Relaxed structures from a DFT study of La on Mo's site in free-standing monolayer 2H-MoSe2

They can include metastable forms and reference structures, such as a clean host or a free molecule. Learned potentials proposed many of the starting structures, and made any amorphous part.

A slab (LaMo35Se72, charge +2, net moment 1 μB), relaxed in r2SCAN+rVV10:
108
Lattice="19.822 0 0 -9.911 17.1663 0 0 0 19" pbc="T T F"
Se -0.003 2.444 7.681
Se -7.798 15.944 7.681
Se 7.778 15.937 7.681
Se 3.32 1.918 7.888
Se 6.641 1.915 7.945
Se 13.189 1.918 7.945
Se 16.537 1.895 7.901
Se 4.977 4.796 7.945
Se 14.847 4.789 7.945
Se -1.701 4.977 7.886
Se 1.704 4.964 7.892
Se 8.254 10.465 7.944
Se 11.569 10.465 7.944
Se -6.453 13.208 7.886
Se 6.443 13.196 7.881
Se 9.908 13.375 7.9
Se -4.762 16.162 7.892
Se 4.738 16.151 7.881
Se 9.91 1.913 7.964
Se 8.268 4.775 7.963
Se 11.554 4.774 7.966
Se 6.61 7.628 7.965
Se 9.91 7.622 7.966
Se 13.211 7.629 7.962
Se -3.318 7.677 7.97
Se 0.001 7.713 7.963
Se 3.316 7.68 7.965
Se -4.923 10.457 7.969
Se -1.64 10.499 7.979
Se 1.636 10.497 7.979
Se 4.918 10.451 7.967
Se -3.233 13.313 7.963
Se -0.004 13.337 7.978
Se 3.225 13.308 7.961
Se -1.603 16.201 7.965
Se 1.598 16.202 7.967
La 19.819 0 9.04
Mo -1.675 3.084 9.508
Mo 1.694 3.051 9.499
Mo -8.08 14.176 9.507
Mo 8.071 14.163 9.499
Mo -6.424 17.11 9.499
Mo 6.389 17.077 9.5
Mo 6.668 -0.002 9.612
Mo 9.908 0.012 9.638
Mo 13.158 0 9.61
Mo 4.965 2.868 9.576
Mo 8.267 2.869 9.622
Mo 11.559 2.862 9.622
Mo 14.871 2.862 9.575
Mo 6.616 5.727 9.622
Mo 9.91 5.723 9.627
Mo 13.21 5.728 9.622
Mo -3.329 5.765 9.613
Mo -0.003 5.798 9.591
Mo 3.331 5.778 9.613
Mo -1.658 8.61 9.643
Mo 1.658 8.608 9.643
Mo 4.963 8.577 9.638
Mo 8.256 8.582 9.622
Mo 11.564 8.579 9.622
Mo 14.853 8.577 9.637
Mo -6.584 11.404 9.612
Mo -3.285 11.428 9.643
Mo 3.282 11.425 9.641
Mo 6.578 11.398 9.61
Mo 9.912 11.451 9.575
Mo -4.892 14.268 9.591
Mo -1.629 14.301 9.642
Mo 1.623 14.299 9.641
Mo 4.885 14.266 9.588
Mo -0.001 11.445 9.654
Se 16.583 1.865 11.144
Se -0.005 2.089 11.099
Se 9.905 13.431 11.143
Se -8.105 16.12 11.099
Se 8.076 16.108 11.091
Se 3.261 1.884 11.151
Se 1.67 4.839 11.25
Se -4.887 16.196 11.249
Se 6.597 1.92 11.264
Se 9.91 1.925 11.295
Se 13.232 1.922 11.263
Se 14.862 4.749 11.264
Se 4.96 4.756 11.264
Se 8.261 4.771 11.287
Se 11.561 4.769 11.284
Se -1.666 4.855 11.262
Se -3.318 7.643 11.298
Se 3.316 7.645 11.303
Se 6.62 7.623 11.295
Se 9.91 7.63 11.284
Se 13.201 7.623 11.296
Se 0.001 7.658 11.293
Se -4.953 10.474 11.298
Se -1.65 10.494 11.319
Se 1.647 10.492 11.318
Se 4.948 10.471 11.299
Se 8.279 10.501 11.262
Se 11.542 10.5 11.264
Se -6.541 13.299 11.261
Se -3.28 13.341 11.293
Se -0.002 13.349 11.318
Se 3.274 13.336 11.292
Se 6.534 13.292 11.259
Se -1.634 16.218 11.303
Se 1.63 16.218 11.299
Se 4.865 16.181 11.259

A slab (LaMo35Se72, charge +2, net moment 1 μB), relaxed in r2SCAN+rVV10:
108
Lattice="19.822 0 0 -9.911 17.1663 0 0 0 19" pbc="T T F"
Se 6.617 1.919 7.838
Se 9.916 1.919 7.829
Se 13.214 1.919 7.838
Se 0.004 2.287 7.783
Se 4.971 4.768 7.839
Se 8.268 4.774 7.838
Se 11.564 4.774 7.838
Se 14.86 4.768 7.838
Se -1.681 4.928 7.806
Se 1.691 4.927 7.806
Se 6.622 7.628 7.831
Se 9.916 7.626 7.835
Se 13.21 7.628 7.831
Se -3.314 7.665 7.831
Se 0.006 7.693 7.831
Se 3.324 7.665 7.831
Se -4.928 10.464 7.827
Se -1.639 10.498 7.826
Se 1.65 10.498 7.826
Se 4.939 10.465 7.828
Se 8.266 10.48 7.837
Se 11.566 10.48 7.838
Se -6.502 13.255 7.816
Se -3.249 13.323 7.831
Se 0.006 13.343 7.825
Se 3.261 13.323 7.831
Se 6.514 13.257 7.816
Se -7.936 16.038 7.772
Se 7.948 16.041 7.773
Se -4.804 16.165 7.807
Se -1.613 16.21 7.832
Se 1.623 16.211 7.832
Se 4.814 16.166 7.807
Se 3.262 1.885 7.878
Se 16.569 1.886 7.877
Se 9.917 13.375 7.869
Mo 6.662 -0.002 9.497
Mo 9.916 0.016 9.497
Mo 13.17 0 9.497
Mo 4.955 2.858 9.498
Mo 8.271 2.863 9.497
Mo 11.56 2.864 9.497
Mo 14.875 2.859 9.497
Mo -1.679 3.099 9.498
Mo 1.689 3.099 9.499
Mo 6.613 5.729 9.497
Mo 9.916 5.726 9.497
Mo 13.219 5.729 9.497
Mo -3.324 5.773 9.497
Mo 0.005 5.803 9.497
Mo 3.333 5.773 9.497
Mo -1.654 8.613 9.497
Mo 1.664 8.614 9.497
Mo 4.971 8.581 9.497
Mo 8.265 8.576 9.497
Mo 11.567 8.577 9.497
Mo 14.861 8.581 9.497
Mo -6.567 11.396 9.497
Mo -3.28 11.426 9.497
Mo 0.006 11.446 9.496
Mo 3.291 11.426 9.496
Mo 6.578 11.396 9.497
Mo 9.916 11.437 9.497
Mo -8.106 14.176 9.499
Mo 8.117 14.177 9.498
Mo -4.882 14.27 9.497
Mo -1.619 14.297 9.497
Mo 1.63 14.298 9.496
Mo 4.893 14.27 9.497
Mo -6.389 17.077 9.499
Mo 6.4 17.078 9.497
La -9.903 17.162 9.504
Se 3.263 1.885 11.12
Se 16.568 1.886 11.118
Se 9.916 13.374 11.127
Se 6.618 1.918 11.156
Se 9.916 1.918 11.165
Se 13.214 1.919 11.156
Se 0.004 2.291 11.217
Se 4.971 4.769 11.156
Se 8.268 4.774 11.155
Se 11.564 4.774 11.155
Se 14.86 4.769 11.156
Se -1.682 4.929 11.189
Se 1.691 4.929 11.19
Se 6.621 7.628 11.163
Se 9.916 7.626 11.159
Se 13.21 7.628 11.162
Se -3.314 7.666 11.163
Se 0.005 7.694 11.162
Se 3.324 7.666 11.163
Se -4.928 10.464 11.166
Se -1.638 10.498 11.167
Se 1.65 10.499 11.167
Se 4.939 10.465 11.165
Se 8.266 10.48 11.156
Se 11.566 10.479 11.156
Se -6.501 13.254 11.179
Se -3.249 13.322 11.162
Se 0.006 13.342 11.168
Se 3.26 13.323 11.162
Se 6.513 13.256 11.179
Se -7.933 16.036 11.228
Se 7.944 16.039 11.226
Se -4.802 16.164 11.189
Se -1.612 16.21 11.161
Se 1.623 16.211 11.161
Se 4.813 16.166 11.187

A slab (LaMo35Se72, charge +2, net moment 3 μB), relaxed in r2SCAN+rVV10:
108
Lattice="19.822 0 0 -9.911 17.1663 0 0 0 19" pbc="T T F"
Se -7.863 15.989 7.728
Se -0.013 2.34 7.755
Se 7.875 16.011 7.753
Se 3.294 1.896 7.917
Se 6.624 1.91 7.915
Se 9.91 1.915 7.931
Se 13.199 1.915 7.915
Se 16.541 1.895 7.924
Se 4.972 4.781 7.92
Se 8.264 4.769 7.925
Se 11.553 4.776 7.933
Se 14.853 4.781 7.917
Se 1.689 4.929 7.881
Se -1.695 4.95 7.872
Se 6.61 7.63 7.927
Se 9.914 7.629 7.924
Se 13.21 7.63 7.93
Se -3.318 7.673 7.928
Se 0.004 7.7 7.921
Se 3.316 7.67 7.918
Se -4.92 10.465 7.927
Se -1.639 10.496 7.932
Se 1.641 10.497 7.931
Se 4.927 10.462 7.918
Se 8.259 10.474 7.919
Se 11.57 10.478 7.916
Se -6.481 13.235 7.891
Se 6.487 13.241 7.882
Se -3.242 13.317 7.921
Se 0.002 13.339 7.932
Se 3.246 13.314 7.92
Se 9.917 13.371 7.916
Se -4.788 16.165 7.89
Se -1.61 16.197 7.927
Se 1.608 16.204 7.93
Se 4.776 16.161 7.872
La -9.879 17.147 9.32
Mo -1.67 3.089 9.527
Mo 1.684 3.051 9.528
Mo -8.097 14.192 9.535
Mo 8.111 14.186 9.528
Mo -6.425 17.086 9.535
Mo 6.4 17.07 9.528
Mo 6.677 0.001 9.587
Mo 9.906 0.009 9.597
Mo 13.162 0.001 9.582
Mo 4.966 2.86 9.565
Mo 8.257 2.865 9.589
Mo 11.564 2.862 9.589
Mo 14.858 2.866 9.564
Mo 6.62 5.725 9.586
Mo 9.902 5.731 9.59
Mo 13.214 5.725 9.588
Mo -3.328 5.77 9.582
Mo -0.007 5.803 9.571
Mo 3.327 5.78 9.579
Mo -1.653 8.608 9.597
Mo 1.663 8.607 9.595
Mo 4.955 8.586 9.592
Mo 8.264 8.574 9.585
Mo 11.561 8.584 9.588
Mo 14.858 8.586 9.597
Mo -6.571 11.387 9.587
Mo -3.278 11.432 9.6
Mo 0.001 11.445 9.603
Mo 3.289 11.425 9.595
Mo 6.57 11.395 9.579
Mo 9.917 11.442 9.565
Mo -4.874 14.262 9.578
Mo -1.628 14.291 9.601
Mo 1.632 14.294 9.597
Mo 4.88 14.274 9.571
Se 3.268 1.886 11.164
Se 6.603 1.916 11.246
Se 13.221 1.917 11.243
Se 16.568 1.88 11.152
Se -0.009 2.18 11.197
Se 4.962 4.764 11.233
Se 11.555 4.774 11.246
Se 14.862 4.761 11.241
Se 1.675 4.873 11.24
Se 6.614 7.628 11.25
Se 8.268 10.49 11.234
Se 11.554 10.493 11.244
Se -6.525 13.277 11.245
Se 6.529 13.281 11.239
Se 9.913 13.399 11.164
Se -8.017 16.076 11.238
Se 8.016 16.087 11.2
Se -4.848 16.182 11.247
Se 9.911 1.922 11.254
Se 8.259 4.769 11.252
Se -1.675 4.888 11.253
Se 9.911 7.633 11.252
Se 13.204 7.626 11.255
Se -3.316 7.655 11.259
Se 0.006 7.673 11.257
Se 3.317 7.653 11.261
Se -4.934 10.471 11.266
Se -1.641 10.491 11.272
Se 1.649 10.493 11.267
Se 4.943 10.47 11.262
Se -3.263 13.329 11.267
Se 0.005 13.344 11.272
Se 3.27 13.326 11.258
Se -1.623 16.206 11.266
Se 1.625 16.212 11.258
Se 4.84 16.176 11.254

A slab (LaMo35Se72, net moment 1 μB), relaxed in r2SCAN+rVV10:
108
Lattice="19.822 0 0 -9.911 17.1663 0 0 0 19" pbc="T T F"
Se 0.005 2.26 7.749
Se -7.961 16.041 7.749
Se 6.617 1.912 7.842
Se 9.915 1.913 7.839
Se 13.214 1.913 7.842
Se 4.967 4.771 7.843
Se 8.266 4.769 7.841
Se 11.564 4.77 7.841
Se 14.863 4.772 7.842
Se -1.678 4.902 7.821
Se 1.686 4.902 7.822
Se 6.617 7.626 7.84
Se 9.915 7.625 7.841
Se 13.214 7.627 7.839
Se -3.309 7.663 7.833
Se 0.005 7.684 7.834
Se 3.318 7.663 7.834
Se -4.928 10.467 7.832
Se -1.639 10.497 7.832
Se 1.648 10.497 7.832
Se 4.937 10.466 7.833
Se 8.265 10.48 7.842
Se 11.566 10.481 7.842
Se -6.508 13.262 7.824
Se -3.255 13.326 7.834
Se 0.005 13.343 7.831
Se 3.264 13.326 7.833
Se 6.516 13.26 7.824
Se 7.971 16.041 7.75
Se -4.826 16.173 7.821
Se -1.616 16.205 7.833
Se 1.625 16.205 7.833
Se 4.835 16.174 7.822
Se 3.278 1.893 7.882
Se 16.552 1.893 7.881
Se 9.915 13.378 7.878
La 0.007 0.009 9.498
Mo 9.916 0.002 9.498
Mo 4.963 2.863 9.5
Mo 8.268 2.863 9.499
Mo 11.563 2.863 9.498
Mo 14.867 2.864 9.499
Mo -1.67 3.058 9.5
Mo 1.678 3.058 9.501
Mo 6.616 5.724 9.499
Mo 9.916 5.721 9.498
Mo 13.215 5.725 9.499
Mo -3.324 5.779 9.5
Mo 0.004 5.802 9.5
Mo 3.332 5.778 9.5
Mo -4.953 8.583 9.499
Mo -1.651 8.609 9.499
Mo 1.66 8.609 9.499
Mo 4.962 8.582 9.499
Mo 8.264 8.577 9.499
Mo 11.567 8.577 9.499
Mo -6.567 11.395 9.499
Mo -3.28 11.429 9.498
Mo 0.005 11.446 9.498
Mo 3.29 11.43 9.499
Mo 6.577 11.393 9.499
Mo 9.915 11.438 9.5
Mo -8.107 14.19 9.5
Mo 8.115 14.191 9.5
Mo -4.885 14.268 9.499
Mo -1.624 14.297 9.498
Mo 1.634 14.296 9.498
Mo 4.894 14.266 9.499
Mo -6.428 17.089 9.501
Mo 6.439 17.09 9.5
Mo -3.242 17.159 9.499
Mo 3.25 17.16 9.499
Se 3.279 1.893 11.12
Se 16.551 1.893 11.118
Se 9.915 13.376 11.122
Se 6.618 1.912 11.157
Se 9.916 1.913 11.158
Se 13.213 1.913 11.156
Se 4.968 4.772 11.157
Se 8.267 4.769 11.157
Se 11.564 4.77 11.156
Se 14.862 4.772 11.156
Se -1.678 4.902 11.179
Se 1.686 4.903 11.18
Se 6.617 7.626 11.159
Se 9.916 7.624 11.157
Se 13.214 7.626 11.158
Se -3.309 7.664 11.165
Se 0.004 7.685 11.165
Se 3.318 7.664 11.166
Se -4.927 10.466 11.166
Se -1.639 10.497 11.165
Se 1.648 10.497 11.165
Se 4.937 10.466 11.166
Se 8.265 10.479 11.157
Se 11.566 10.48 11.156
Se -6.507 13.261 11.176
Se -3.254 13.326 11.164
Se 0.005 13.343 11.165
Se 3.263 13.326 11.164
Se 6.516 13.26 11.175
Se 7.973 16.042 11.249
Se -4.825 16.173 11.179
Se -1.615 16.205 11.164
Se 1.624 16.205 11.164
Se 4.835 16.174 11.177
Se 0.004 2.257 11.251
Se -7.962 16.041 11.25

A slab (LaMo35Se72, net moment 3 μB), relaxed in r2SCAN+rVV10:
108
Lattice="19.822 0 0 -9.911 17.1663 0 0 0 19" pbc="T T F"
Se 0.004 2.248 7.745
Se -7.959 16.04 7.745
Se 7.966 16.039 7.745
Se 6.616 1.911 7.844
Se 9.914 1.911 7.841
Se 13.212 1.911 7.844
Se 4.966 4.769 7.845
Se 8.265 4.768 7.844
Se 11.563 4.768 7.843
Se 14.862 4.769 7.844
Se -1.677 4.895 7.822
Se 1.684 4.894 7.823
Se 6.616 7.624 7.842
Se 9.914 7.624 7.843
Se 13.213 7.625 7.841
Se -3.31 7.659 7.836
Se 0.003 7.679 7.836
Se 3.316 7.659 7.836
Se -4.93 10.465 7.835
Se -1.64 10.493 7.834
Se 1.647 10.493 7.834
Se 4.936 10.464 7.836
Se 8.264 10.48 7.844
Se 11.565 10.481 7.845
Se -6.508 13.262 7.823
Se -3.256 13.324 7.836
Se 0.003 13.34 7.834
Se 3.262 13.323 7.835
Se 6.514 13.26 7.822
Se -4.827 16.171 7.822
Se -1.617 16.203 7.835
Se 1.623 16.203 7.835
Se 4.833 16.171 7.822
Se 3.278 1.889 7.882
Se 16.55 1.889 7.882
Se 9.913 13.383 7.882
Mo 9.914 0 9.5
Mo 4.963 2.861 9.502
Mo 8.267 2.861 9.501
Mo 11.562 2.861 9.5
Mo 14.866 2.861 9.501
Mo -1.67 3.05 9.501
Mo 1.676 3.049 9.502
Mo 6.615 5.722 9.502
Mo 9.914 5.72 9.501
Mo 13.214 5.723 9.501
Mo -3.323 5.773 9.501
Mo 0.003 5.796 9.502
Mo 3.33 5.773 9.502
Mo -4.954 8.581 9.501
Mo -1.652 8.605 9.501
Mo 1.659 8.605 9.501
Mo 4.961 8.58 9.501
Mo 8.262 8.576 9.501
Mo 11.566 8.576 9.501
Mo -6.569 11.396 9.501
Mo -3.281 11.427 9.5
Mo 0.003 11.442 9.5
Mo 3.288 11.427 9.501
Mo 6.576 11.395 9.501
Mo 9.914 11.438 9.501
Mo -8.103 14.189 9.501
Mo 8.108 14.19 9.501
Mo -4.887 14.266 9.501
Mo -1.626 14.294 9.5
Mo 1.632 14.294 9.5
Mo 4.892 14.265 9.501
Mo -6.428 17.087 9.501
Mo 6.435 17.087 9.5
La -9.907 17.164 9.497
Mo -3.244 17.157 9.501
Mo 3.249 17.158 9.501
Se 3.279 1.889 11.121
Se 16.55 1.889 11.119
Se 9.913 13.382 11.121
Se 6.617 1.91 11.158
Se 9.914 1.911 11.16
Se 13.212 1.911 11.158
Se 4.967 4.769 11.159
Se 8.266 4.768 11.159
Se 11.563 4.768 11.158
Se 14.862 4.769 11.158
Se -1.677 4.894 11.18
Se 1.683 4.894 11.181
Se 6.616 7.624 11.161
Se 9.914 7.624 11.159
Se 13.213 7.625 11.16
Se -3.31 7.659 11.166
Se 0.003 7.68 11.167
Se 3.316 7.659 11.167
Se -4.929 10.465 11.167
Se -1.64 10.494 11.167
Se 1.647 10.493 11.167
Se 4.936 10.465 11.167
Se 8.264 10.48 11.158
Se 11.565 10.481 11.158
Se -6.508 13.262 11.18
Se -3.255 13.323 11.166
Se 0.003 13.34 11.167
Se 3.261 13.323 11.166
Se 6.514 13.26 11.18
Se -4.827 16.172 11.181
Se -1.617 16.203 11.166
Se 1.623 16.203 11.166
Se 4.834 16.172 11.179
Se 0.004 2.243 11.255
Se -7.962 16.041 11.255
Se 7.969 16.041 11.255

A slab (LaMo35Se72, charge +1, net moment 2 μB), relaxed in r2SCAN+rVV10:
108
Lattice="19.822 0 0 -9.911 17.1663 0 0 0 19" pbc="T T F"
Se 6.614 1.918 7.837
Se 9.912 1.919 7.833
Se 13.209 1.918 7.837
Se 0.001 2.269 7.751
Se 4.966 4.776 7.837
Se 8.264 4.773 7.835
Se 11.559 4.773 7.835
Se 14.857 4.776 7.837
Se -1.682 4.907 7.816
Se 1.684 4.908 7.816
Se 6.615 7.628 7.831
Se 9.912 7.627 7.837
Se 13.209 7.628 7.831
Se -3.314 7.667 7.827
Se 0.001 7.69 7.828
Se 3.316 7.667 7.827
Se -4.933 10.467 7.83
Se -1.642 10.501 7.825
Se 1.644 10.501 7.825
Se 4.935 10.467 7.83
Se 8.266 10.485 7.837
Se 11.557 10.485 7.837
Se -6.494 13.252 7.81
Se -3.254 13.33 7.829
Se 0.001 13.348 7.826
Se 3.256 13.33 7.829
Se 6.495 13.252 7.81
Se -7.96 16.033 7.774
Se 7.961 16.032 7.774
Se -4.825 16.179 7.815
Se -1.617 16.211 7.827
Se 1.619 16.211 7.827
Se 4.826 16.179 7.816
Se 3.278 1.9 7.874
Se 16.546 1.899 7.873
Se 9.911 13.403 7.882
La 0 0.035 9.508
Mo 6.668 -0.002 9.495
Mo 9.912 0.008 9.494
Mo 13.155 -0.001 9.495
Mo 4.96 2.869 9.496
Mo 8.264 2.868 9.495
Mo 11.56 2.868 9.495
Mo 14.863 2.869 9.496
Mo -1.681 3.062 9.497
Mo 1.682 3.063 9.498
Mo 6.615 5.729 9.495
Mo 9.912 5.723 9.494
Mo 13.208 5.729 9.494
Mo -3.328 5.782 9.495
Mo 0.001 5.808 9.495
Mo 3.329 5.782 9.495
Mo -1.656 8.615 9.494
Mo 1.658 8.615 9.494
Mo 4.963 8.582 9.494
Mo 8.258 8.582 9.495
Mo 11.566 8.582 9.495
Mo 14.86 8.582 9.494
Mo -6.578 11.401 9.495
Mo -3.282 11.432 9.494
Mo 3.284 11.433 9.494
Mo 6.579 11.401 9.495
Mo 9.911 11.449 9.496
Mo 0.001 11.451 9.494
Mo -8.074 14.178 9.498
Mo 8.075 14.178 9.499
Mo -4.889 14.268 9.496
Mo -1.626 14.303 9.494
Mo 1.628 14.303 9.494
Mo 4.89 14.268 9.496
Mo -6.425 17.101 9.498
Mo 6.426 17.101 9.498
Se 3.279 1.901 11.121
Se 16.544 1.9 11.121
Se 9.912 13.401 11.113
Se 6.615 1.918 11.154
Se 9.912 1.919 11.155
Se 13.208 1.918 11.154
Se 0.001 2.277 11.249
Se 4.966 4.777 11.153
Se 8.264 4.773 11.154
Se 11.559 4.773 11.154
Se 14.857 4.777 11.153
Se -1.683 4.91 11.175
Se 1.684 4.911 11.175
Se 6.614 7.628 11.158
Se 9.912 7.626 11.152
Se 13.209 7.628 11.158
Se -3.314 7.668 11.161
Se 0.001 7.691 11.16
Se 3.315 7.668 11.161
Se -4.932 10.466 11.159
Se -1.642 10.501 11.162
Se 1.643 10.501 11.162
Se 4.933 10.466 11.159
Se 8.265 10.483 11.154
Se 11.558 10.484 11.154
Se -6.491 13.25 11.183
Se 6.493 13.249 11.183
Se -3.253 13.329 11.16
Se 0.001 13.348 11.162
Se 3.254 13.329 11.161
Se -7.953 16.029 11.227
Se 7.955 16.028 11.228
Se -4.822 16.178 11.177
Se -1.617 16.211 11.162
Se 1.618 16.211 11.162
Se 4.823 16.178 11.177

A slab (LaMo35Se72, charge +1), relaxed in r2SCAN+rVV10:
108
Lattice="19.822 0 0 -9.911 17.1663 0 0 0 19" pbc="T T F"
Se -0.004 2.279 7.774
Se -1.683 4.926 7.829
Se 1.691 4.909 7.836
Se -6.498 13.253 7.839
Se 6.507 13.251 7.836
Se -7.932 16.027 7.752
Se 7.935 16.034 7.773
Se -4.813 16.171 7.838
Se 4.805 16.163 7.83
Se 3.29 1.894 7.887
Se 6.623 1.913 7.862
Se 9.914 1.915 7.86
Se 13.211 1.916 7.862
Se 16.561 1.885 7.896
Se 4.971 4.774 7.861
Se 8.267 4.772 7.863
Se 11.561 4.771 7.865
Se 14.858 4.771 7.861
Se 6.618 7.626 7.861
Se 9.914 7.625 7.862
Se 13.211 7.627 7.86
Se -3.313 7.665 7.858
Se 0.006 7.689 7.856
Se 3.32 7.665 7.854
Se -4.926 10.464 7.856
Se -1.638 10.496 7.856
Se 1.648 10.495 7.857
Se 4.935 10.462 7.855
Se 8.264 10.478 7.862
Se 11.567 10.478 7.862
Se -3.249 13.322 7.857
Se 0.004 13.34 7.856
Se 3.258 13.32 7.857
Se 9.917 13.374 7.887
Se -1.612 16.204 7.856
Se 1.619 16.206 7.859
Mo 9.914 0.008 9.524
Mo 4.966 2.863 9.517
Mo 8.27 2.866 9.522
Mo 11.562 2.861 9.522
Mo 14.873 2.86 9.517
Mo -1.667 3.088 9.509
Mo 1.689 3.053 9.509
Mo 6.617 5.724 9.522
Mo 9.913 5.723 9.523
Mo 13.216 5.726 9.522
Mo -3.326 5.771 9.52
Mo 0.002 5.801 9.518
Mo 3.334 5.778 9.52
Mo -1.651 8.61 9.524
Mo 1.663 8.608 9.524
Mo 4.963 8.581 9.523
Mo 8.264 8.578 9.522
Mo 11.566 8.575 9.522
Mo 14.862 8.581 9.524
Mo -6.568 11.394 9.521
Mo -3.279 11.426 9.524
Mo 0.005 11.443 9.526
Mo 3.29 11.426 9.524
Mo 6.576 11.393 9.52
Mo 9.916 11.439 9.517
Mo -8.103 14.182 9.51
Mo 8.113 14.18 9.51
Mo -4.882 14.265 9.519
Mo -1.622 14.296 9.524
Mo 1.632 14.295 9.524
Mo 4.89 14.267 9.519
Mo -6.42 17.096 9.51
Mo 6.405 17.07 9.509
La -9.886 17.152 9.47
Mo -3.239 17.16 9.521
Mo 3.252 17.164 9.521
Se 3.284 1.892 11.136
Se 16.567 1.881 11.126
Se 9.916 13.381 11.137
Se 6.618 1.914 11.178
Se 9.914 1.916 11.186
Se 13.216 1.917 11.179
Se -0.003 2.248 11.224
Se 4.969 4.77 11.178
Se 8.266 4.771 11.182
Se 11.562 4.771 11.18
Se 14.861 4.766 11.179
Se -1.679 4.913 11.203
Se 1.688 4.897 11.196
Se 6.619 7.625 11.184
Se 9.914 7.626 11.182
Se 13.21 7.626 11.186
Se -3.312 7.661 11.187
Se 0.006 7.683 11.188
Se 3.32 7.661 11.191
Se -4.93 10.465 11.191
Se -1.639 10.495 11.194
Se 1.649 10.494 11.193
Se 4.939 10.464 11.191
Se 8.267 10.482 11.178
Se 11.564 10.481 11.178
Se -6.507 13.262 11.195
Se -3.254 13.325 11.189
Se 0.005 13.341 11.194
Se 3.263 13.322 11.188
Se 6.516 13.259 11.197
Se -7.961 16.044 11.248
Se 7.963 16.049 11.227
Se -4.825 16.174 11.195
Se -1.615 16.206 11.191
Se 1.622 16.207 11.188
Se 4.818 16.166 11.203

A slab (LaMo35Se72, charge +1), relaxed in HSE06:
108
Lattice="19.6876 0 0 -9.8438 17.05 0 0 0 19" pbc="T T F"
Se -7.875 15.913 7.749
Se -0.007 2.277 7.775
Se -1.674 4.901 7.83
Se 1.677 4.878 7.84
Se -6.459 13.164 7.846
Se 6.457 13.159 7.841
Se 7.868 15.918 7.776
Se 4.762 16.049 7.83
Se -4.786 16.062 7.846
Se 3.268 1.883 7.895
Se 6.577 1.9 7.869
Se 9.843 1.901 7.867
Se 13.118 1.902 7.868
Se 16.451 1.869 7.912
Se 4.935 4.744 7.868
Se 8.209 4.739 7.868
Se 11.48 4.739 7.871
Se 14.755 4.738 7.868
Se -3.295 7.614 7.866
Se 0.003 7.639 7.862
Se 3.294 7.613 7.86
Se 6.569 7.574 7.868
Se 9.844 7.572 7.868
Se 13.119 7.575 7.867
Se -4.897 10.394 7.863
Se -1.632 10.426 7.863
Se 1.632 10.424 7.863
Se 4.898 10.391 7.86
Se 8.203 10.404 7.868
Se 11.487 10.405 7.869
Se -3.233 13.233 7.864
Se 3.23 13.228 7.862
Se -0.001 13.25 7.863
Se 9.847 13.278 7.895
Se -1.607 16.094 7.863
Se 1.602 16.096 7.866
Mo 9.841 0.007 9.523
Mo 4.932 2.847 9.517
Mo 8.211 2.847 9.522
Mo 11.481 2.841 9.522
Mo 14.763 2.843 9.517
Mo 1.68 3.04 9.509
Mo -1.655 3.088 9.509
Mo -3.303 5.731 9.52
Mo 3.308 5.741 9.519
Mo 6.57 5.686 9.521
Mo 9.843 5.684 9.522
Mo 13.124 5.686 9.522
Mo -0.003 5.764 9.518
Mo 1.648 8.55 9.523
Mo 4.925 8.523 9.522
Mo 8.205 8.518 9.521
Mo 11.484 8.516 9.522
Mo 14.758 8.524 9.524
Mo -1.643 8.552 9.523
Mo -6.526 11.317 9.522
Mo 3.263 11.348 9.523
Mo 6.526 11.315 9.519
Mo -3.261 11.35 9.524
Mo 0 11.367 9.524
Mo 9.844 11.355 9.517
Mo -8.051 14.083 9.511
Mo 8.051 14.075 9.509
Mo -4.854 14.169 9.52
Mo -1.617 14.199 9.524
Mo 1.616 14.197 9.523
Mo 4.85 14.17 9.518
Mo 6.343 16.939 9.509
La -9.821 17.036 9.467
Mo -6.378 16.98 9.511
Mo -3.22 17.044 9.521
Mo 3.228 17.045 9.521
Se 3.262 1.881 11.128
Se 16.457 1.865 11.11
Se 9.846 13.284 11.128
Se 6.572 1.902 11.171
Se 9.843 1.903 11.178
Se 13.122 1.903 11.172
Se -0.006 2.244 11.221
Se 4.933 4.74 11.17
Se 8.208 4.739 11.175
Se 11.481 4.738 11.173
Se 14.757 4.734 11.172
Se -1.67 4.888 11.202
Se 1.674 4.866 11.19
Se -3.294 7.611 11.18
Se 0.004 7.633 11.181
Se 3.294 7.61 11.183
Se 6.57 7.574 11.175
Se 9.843 7.573 11.175
Se 13.118 7.574 11.178
Se -4.9 10.396 11.184
Se -1.632 10.425 11.186
Se 1.634 10.423 11.184
Se 4.901 10.393 11.183
Se 8.205 10.408 11.171
Se 11.483 10.408 11.171
Se -6.468 13.172 11.19
Se -3.237 13.236 11.182
Se 3.235 13.231 11.181
Se 6.467 13.168 11.191
Se 0 13.251 11.186
Se 7.897 15.933 11.221
Se -4.797 16.065 11.19
Se -1.609 16.096 11.184
Se 1.605 16.097 11.18
Se 4.776 16.052 11.202
Se -7.907 15.933 11.251
